Computed values

| compound | symmetry | system | method | remark | result |
|---|---|---|---|---|---|
| N DB (neighbors: 2 Ga, 1 Al) with H added, close to the interface between Al₂O₃ and Al₀.₂₅Ga₀.₇₅N(0001) | - | 1.3 Å into the Al₀.₂₅Ga₀.₇₅N from its (0001̄) nitrogen-face interface with Al₂O₃ (interface 2) | HISS | one site in one model; a lower structure may be missing; not checked against measurements | binding energy with respect to atomic H (positive = exothermic binding), q = 0 → 0 4.83 eV; Eb vs. free H atom (EF = EV of Al₀.₂₅Ga₀.₇₅N, positive when bound) 4.83 eV; binding energy with respect to free atomic hydrogen for a mid-gap Fermi level in Al₀.₂₅Ga₀.₇₅N (positive means favourable) 4.55 eV; Eb vs. free H atom (EF = Ec of Al₀.₂₅Ga₀.₇₅N, > 0 if bound) 2.25 eV |
| the gas-phase oxidative addition Rh(C2H4)2(acac) + NH3 → RhH(C2H4)2(acac)(NH2) | - | acac: acetylacetonate | ωB97M-V//ωB97X-D3(BJ) | - | Eckart tunneling correction factor for the highest transition state at 100 °C 2.6; Eckart tunneling correction factor for the highest transition state at 200 °C 1.8; Eckart tunneling correction factor for the highest transition state at 300 °C 1.5; Eckart tunneling correction factor for the highest transition state at 400 °C 1.3 |
| clean molybdenum (110) surface | - | Mo(CO)6 adsorbed on a full inhibitor layer of pivalic acid (bound by tBuCOOH → C5H9O* + O* + ½ H2; 2.6 per nm²), less one molecule per cell,, supercell area of 1.54 nm² | transition-state theory on r2SCAN+rVV10 | not checked against measurements; with estimated vibrations | Arrhenius E_des for intact molecular desorption at 250 °C 0.94 eV; log10 of the pre-exponential factor for molecular desorption in s⁻¹ at 250 °C 20.5; log10 of the rate constant for non-dissociative desorption in s⁻¹ at 150 °C 9.3; log10 of the rate constant for non-dissociative desorption in s⁻¹ at 250 °C 11.5; log10 of the rate constant for non-dissociative desorption in s⁻¹ at 350 °C 12.9 |
| reaction Ir(EtCp)(chd)(g) + 9/2 CH3CH(CH3)OH(g) → Ir(s) + 9/2 CH3C(CH3)O(g) + 13/2 C2H4(g) | - | chd: 1,3-cyclohexadiene | ωB97M-V with measured sublimation enthalpies | this method missed its lab check | reaction enthalpy ΔH at T = 298 K 4.18 eV |
| dicobalt hexacarbonyl tert-butylacetylene adsorbed on α-quartz SiO2(0001) with 9.7 geminal silanols per nm² | - | molecular adsorbate, areal density 0.70 nm⁻² | ωB97M-V//r2SCAN+rVV10 | the same calculation in r2SCAN+rVV10 missed its lab check | binding energy to the surface (negative if bound) -0.85 eV |
| In-Ga-O in the amorphous phase (In:Ga at. ratio 3:1) | - | O atom (bonded to 3 In and 1 Ga; 3.24 Å from the defect) at interstitial H (charge -1; as a hydroxyl; nearest metals In at 2.7 Å, In at 2.7 Å, In at 2.7 Å, In at 2.8 Å and In at 2.9 Å) | HSE06 on r2SCAN geometries | such values missed their lab check; a learned potential made the glass; it may ionize in a larger cell; metals trap two of the electrons, and in HSE06 such forms are almost never as stable as charge +1 | ¹⁷O C_Q 2.32 MHz |
| clean tungsten (110) surface | - | reaction SiMe3(NMe2) → SiMe3* + NMe2* (SiMe3(NMe2) = (dimethylamino)trimethylsilane), supercell area of 1.13 nm² | optB88-vdW//r2SCAN+rVV10 | not checked against measurements | ΔE_rxn (separated reactants → adsorbed products) -2.04 eV |
| a-In–Ga–Zn–O with cation ratio In:Ga:Zn = 1:1:2 | - | O atom (bonded to 2 Ga and 1 Zn at 1.81 to 2.02 Å), quenched sample no. 2, free of defects | HSE06 on r2SCAN geometries | such values missed their lab check; a learned potential made the glass | ¹⁷O C_Q 5.36 MHz |
| gaseous tricarbonyl(nitrosyl)cobalt (Co(CO)3(NO)) | - | N atom (bonded to O and Co), one molecule in free space | r2SCAN on r2SCAN+rVV10 geometries | - | ground-state Bader charge of N 0.24 e; q_Bader(N) with the core hole (hole charge included) -0.24 e |
| amorphous Ga₂O₃ with one O atom replaced by N | - | Fermi energy set to the CBM, with respect to ½N₂ and ½O₂ | DD-PBE0 | a learned potential made the glass; not checked against measurements, and a related check on crystals missed; a single hole may be bound too weakly | formation energy spread (1σ) over sites at charge 0 0.21 eV |
| silicon | - | nickel at an interstitial site next to substitutional boron (Niᵢ–B_Si), energetically preferred configuration in each charge state | hybrid DFT (HSE06) | - | P_min (q = 0), lowest principal value of the elastic dipole tensor Pij (P > 0 for expansion) -9.2 eV; intermediate eigenvalue of the elastic dipole tensor in charge state 0 (positive for lattice expansion) -7.2 eV; highest principal component of the elastic dipole tensor, P_max (charge state 0, positive for expansion of the host) -5.8 eV |
| m-ZrO₂(1̄11) surface hydroxylated with 4.5 bridge-bonded OH per nm² | - | reaction O-H* + ZrCp(NMe2)3 → O-Zr(C5H5)(NMe2)2* + HNMe2 (first ligand exchange), surface supercell of 1.33 nm² | rev-vdW-DF2//r2SCAN+rVV10 | r2SCAN+rVV10 missed its lab check on barriers; the saddle covers only part of the step; the saddle may be that of another motion | reaction barrier starting from an intermediate, E_act 0.24 eV; ETS relative to separated reactants -1.71 eV; backward barrier from the adsorbed products 0.37 eV; maximum uphill energy along the full pathway through desorption, from any state to any later one 0.24 eV |
| step in which adsorbed CH₃C(C)C(CH₂)CH₂ and adsorbed O react to give adsorbed CH₃C(C)C(CH)CH₂ and adsorbed OH on Ru(101̄5) | - | - | harmonic transition-state theory on RPBE//rev-vdW-DF2 | a much lower path may exist | log10 of the forward rate coefficient in s⁻¹ per surface site at 200 °C, for unit coverages of the reactants -8.7; log10 of the forward rate coefficient in s⁻¹ per surface site at 300 °C, for unit coverages of the reactants -5.0; log10 of the forward rate coefficient in s⁻¹ per surface site at 400 °C, for unit coverages of the reactants -2.3; log₁₀(k_−1/s⁻¹), reverse step, per site with θ = 1 for each reacting adsorbate, T = 300 °C -0.4 |
| Mo/o-Hf₀.₅Zr₀.₅O₂/Mo stack in short circuit ((001)-oriented Pca2_1 film, (110)-oriented metal) | - | 8 cation layers, chemically ordered alloy, body-centered cubic Mo strained into lattice match with the film, sharp-interface monodomain model, P relative to Fm-3m fluorite, top-interface O excess of 1/6 per terminating cation, polarized from bottom to top | r2SCAN+rVV10 | not checked against measurements | normalized out-of-plane polarization P/P_bulk in the middle of the film 100 % |
| gas-phase dissociative electron attachment e⁻ + YHEt2 → YEt2⁻ (rearranged) + H | - | - | CCSD(T)//ωB97X-D3(BJ) | not checked against measurements | thermochemical threshold Eth(0 K) 2.12 eV |
| wurtzite cadmium sulphide | P6₃mc | nickel at an interstitial site (Niᵢ), chemical potentials referenced to the elemental phases | rev-vdW-DF2 with HSE06 band edges | a lower state may be missing; not checked against measurements | midgap formation energy 1.40 eV; q minimizing the formation energy E_f(q) at EF = Eg/2 above the VBM 1 e |